amorphous SiO2/HfO2 with an oxide layer of 75% Zr and 25% Nb
functional: DFT (r2SCAN)
remark: a learned potential made the glass
Vt shift: -0.087 V
thickness increase: 2.82 Å
relative energy per cation (crystalline oxide = 0): 0.250 eV

Hf2S(0001)/InSe(0001) (P63/mmc) stack
functional: r2SCAN+rVV10 with HSE06 band edges
remark: this method failed a lab check: a barrier's change between two metals on one substrate
n-type SBH: 0.703 eV
p-type SBH: 0.419 eV

Pm-3m HfRu(111) on Fm-3m Cu(111)
functional: r2SCAN+rVV10
ideal work of separation (W_sep): 3.66 J/m²
shortest nearest-neighbor distance across the interface: 2.38 Å
junction contact potential: -0.752 eV

TiTc(110) on a Hf2Ge(211) substrate
functional: r2SCAN+rVV10
ideal work of separation (W_sep): 4.44 J/m²
shortest nearest-neighbor distance across the interface: 2.44 Å
junction contact potential: 0.226 eV

Zn(0001) on a Sr3P2O8(0001) substrate
functional: r2SCAN+rVV10
remark: this method failed a lab check: work of separation
ideal work of separation (W_sep): 0.482 J/m²

Zr(0001) on a TaS2(0001) substrate
functional: r2SCAN+rVV10
ideal work of separation (W_sep): 4.39 J/m²
shortest nearest-neighbor distance across the interface: 2.63 Å
junction contact potential: -1.79 eV

HfN(100)/CaSO4(010) stack
functional: r2SCAN+rVV10 with HSE06 band edges
remark: this method failed a lab check: a barrier's change between two metals on one substrate
n-type SBH: 1.47 eV
p-type SBH: 6.75 eV

CsF(100)/BaSnO3(110) heterojunction, lattice match 4
functional: r2SCAN+rVV10 with HSE06 band edges
valence-band offset (CsF minus BaSnO3): -0.984 eV
conduction-band offset (CsF minus BaSnO3): 3.78 eV

Pnnm CaCl2(010) on I-42d CuGaSe2(101)
functional: r2SCAN+rVV10 with HSE06 band edges
valence-band offset (CaCl2 minus CuGaSe2): -2.82 eV
conduction-band offset (CaCl2 minus CuGaSe2): 2.86 eV

Fm-3m LaS(100) on Fm-3m ScS(100)
functional: r2SCAN+rVV10
ideal work of separation (W_sep): 0.751 J/m²
shortest nearest-neighbor distance across the interface: 2.82 Å
junction contact potential: -0.621 eV

RhTe(10-10) on an InN(11-20) substrate
functional: r2SCAN+rVV10
remark: this method failed a lab check: work of separation
ideal work of separation (W_sep): 0.714 J/m²

Pd3Te2(110) on a BaMg2As2(0001) substrate
functional: r2SCAN+rVV10
remark: this method failed a lab check: work of separation
ideal work of separation (W_sep): 1.19 J/m²

Ag(111) on a BaSb2O6(10-11) substrate
functional: r2SCAN+rVV10
remark: this method failed a lab check: work of separation
ideal work of separation (W_sep): 0.869 J/m²

ZnCN2(110)/GaSe(0001) (P63/mmc) heterojunction
functional: r2SCAN+rVV10 with HSE06 band edges
valence-band offset (ZnCN2 minus GaSe): -1.77 eV
conduction-band offset (ZnCN2 minus GaSe): 1.36 eV

PdCu3(100) on a BiOF(001) substrate
functional: r2SCAN+rVV10
shortest nearest-neighbor distance across the interface: 2.10 Å
interface dipole Δ: 0.689 eV

β-Al1.25In0.25Ga0.5O3/β-In0.5Al1.5O3 heterojunction grown on β-Ga2O3(001)
functional: a dielectric-dependent hybrid + SOC
conduction-band offset (β-In0.5Al1.5O3 minus β-Al1.25In0.25Ga0.5O3): 0.194 eV
calculated band gap of β-Al1.25In0.25Ga0.5O3: 5.92 eV
calculated band gap of β-In0.5Al1.5O3: 6.11 eV

KTaO3/KSb0.75Ta0.25O3 heterojunction grown on NaTaO3(001)
functional: a dielectric-dependent hybrid + SOC
remark: this method failed a lab check: barrier for electrons
conduction-band offset (KSb0.75Ta0.25O3 minus KTaO3): -0.518 eV

P-3m1 Ag2F(10-10) on Fm-3m GeTe(100)
functional: r2SCAN+rVV10
shortest nearest-neighbor distance across the interface: 1.92 Å
interface dipole Δ: 0.507 eV

AgInS2(110) on a BaSnO3(110) substrate
functional: r2SCAN+rVV10
ideal work of separation (W_sep): 1.47 J/m²
shortest nearest-neighbor distance across the interface: 2.19 Å
interface dipole Δ: 0.708 eV

I-4 Ni3P(110) on F-43m ZnS(110)
functional: r2SCAN+rVV10 with HSE06 band edges
remark: this method failed a lab check: a barrier's change between two metals on one substrate
n-type SBH: 1.76 eV
p-type SBH: 1.65 eV

Fm-3m NbN(100) on P41212 TeO2(101)
functional: r2SCAN+rVV10 with HSE06 band edges
remark: this method failed a lab check: a barrier's change between two metals on one substrate
n-type SBH: 1.20 eV
p-type SBH: 2.92 eV

Hf3AlN(001) on a rhombohedral BaTiO3(11-20) substrate
functional: r2SCAN+rVV10
remark: this method failed a lab check: work of separation
ideal work of separation (W_sep): 2.66 J/m²

AlAs(110)/BiOCl(001) heterojunction
functional: r2SCAN+rVV10 with HSE06 band edges
valence-band offset (AlAs minus BiOCl): 2.96 eV
conduction-band offset (AlAs minus BiOCl): 1.58 eV

Mg3Zr on amorphous HfO2
functional: DFT (r2SCAN)
remark: a learned potential made the glass; this method failed a lab check: effective work function on HfO₂
eWF: 3.27 eV